| Compound | Space group | Functional | Computed E$_{gap}$ [eV] |
|---|---|---|---|
| ordered Cs$_{0.6}$Li$_{0.4}$Br | Imm2 | r2SCAN+rVV10 | 5.1 |
| U$_{3}$Fr$_{2}$S$_{8}$ | C2/m | hybrid DFT (HSE06) | 0.7 |
| ordered Ba$_{0.5}$Ca$_{0.5}$AuSb | P$\bar{3}$m1 | hybrid DFT (HSE06) | 0.0 |
| Au$_{2}$Pd$_{3}$Sr | P6/mmm | hybrid DFT (HSE06) | 0.0 |
| PdMnNaO$_{4}$ | Imma | hybrid DFT (HSE06) | 2.0 |
| BaEuAg2S2F2 | P4mm | DFT (r2SCAN) | 0.0 |
| VSrO$_{3}$Cl | Pnma | hybrid DFT (HSE06) | 3.4 |
| WIn$_{2}$CeO$_{8}$ | Cmmm | hybrid DFT (HSE06) | 3.7 |